## ordered Hf0.5Zr0.5Ga [I41md, tetragonal], (110) facet, 8.1 Å thick film
hybrid DFT (HSE06) results
N(E) within ~0.2 eV of EF: 0.570 states/eV per atom

## Mn2FeWO6 [R3, rhombohedral], point defect Cu_{i} (q = 0), simulation box of 40 atoms
DFT-PBEsol results
N(E) within ~0.4 eV of EF: 0.409 states/eV per atom
spin polarisation in the vicinity of the Fermi level: -82.69 %
total spin magnetic moment of the cell: 15 μB
highest spin moment of any atom: 3.878 μB

## Nb2V2CN3 [P3m1, trigonal], (11-20) facet, 7.2 Å thick film
DFT-PBEsol results
N(E) within ~0.2 eV of EF: 0.540 states/eV per atom
spin polarisation in the vicinity of the Fermi level: 13.47 %
highest spin moment of any atom: 0.907 μB

## Y6AlTe2 [P-62m, hexagonal], (10-10) facet, 21.3 Å thick film
hybrid DFT (HSE06) results
WF: 3.02 eV

## Pd3Ag5 [Cmmm, orthorhombic], point defect In_{Ag} (site 2 of 3), site fraction 1/20
DFT-PBEsol results
N(E) within ~0.4 eV of EF: 0.386 states/eV per atom

## Fe2Pt3Al [Cmmm, orthorhombic], (010) facet, 5.8 Å thick film
rVV10+SOC results
magnetization M: 1.09 Bohr magnetons per atom

## delafossite copper indium oxide, point defect Pd_{In}, site fraction 1/7
r2SCAN0 results
total spin magnetic moment of the cell: 1 μB

## CaCuBi [Pnma, orthorhombic], (010) facet, 6.9 Å thick film
PBEsol+D3(BJ) results
electron affinity (EA): 3.37 eV

## δ-lithium aluminum oxide, (110) facet, 9.6 Å thick film
DFT (LDA) results
electron affinity (EA): 2.29 eV

## NaInSi2O6 [C2/c], (001) surface, 7.7 Å film
HISS results
calculated E_gap: 3.74 eV

## body-centered cubic tantalum, point defect Y_{Ta}, Y doping level: 3.12%
r2SCAN+SOC results
N(E) within ~0.4 eV of EF: 1.291 states/eV per atom

## Ti4Cu3Ag3 [Amm2, orthorhombic]
DFT (r2SCAN) results
remark: not the ground state; doubtful: the cell and its end members may not have kept one structure
ΔH_mix relative to Ti2Cu3 (I4/mmm) and Ti2Ag3 (I4/mmm): 59.49 meV/atom

## K2SrZn2Se4 [C2/m]
hybrid DFT (HSE06) results
density: 3.891 g/cc
average distance from each atom to its closest neighbor: 2.735 Å
lattice parameter a: 16.36 Å
b lattice parameter: 4.200 Å
cell length c: 8.264 Å
lattice angle β of the conventional cell: 113.0 degrees

## Sr2SiGeH12 [R-3m, rhombohedral]
DFT (r2SCAN) results
electron effective mass m*: 0.32 m_e

## SrCaSi [F-43m]
rSCAN results
remark: doubtful: it includes the strain energy of another functional's geometry
formation energy from the elements: -0.48 eV/atom

## Co2Ag [P-3m1, trigonal], (10-10) facet, 6.8 Å thick film
DFT-PBEsol results
WF: 4.78 eV